DFT results

Compound, Space group, Theory, Result
VHoO4, I41/amd, r²SCAN, root-mean-square displacement of Ho along one axis at 0 K 0.030 Å; root-mean-square displacement of V along one axis at 0 K 0.036 Å; root-mean-square displacement of O along one axis at 0 K 0.060 Å
Fe2Se3O12, R-3, r2SCAN+U, root-mean-square displacement of Fe along one axis at 0 K 0.042 Å; root-mean-square displacement of Se along one axis at 0 K 0.036 Å; root-mean-square displacement of O along one axis at 0 K 0.065 Å
Hf3N4, C2/m, r²SCAN, root-mean-square displacement of Hf along one axis at 0 K 0.027 Å; root-mean-square displacement of N along one axis at 0 K 0.050 Å
FeC2O4·2H2O, C2/c, r2SCAN+U+rVV10, root-mean-square displacement of Fe along one axis at 0 K 0.049 Å; root-mean-square displacement of H along one axis at 0 K 0.137 Å; root-mean-square displacement of C along one axis at 0 K 0.057 Å; root-mean-square displacement of O along one axis at 0 K 0.068 Å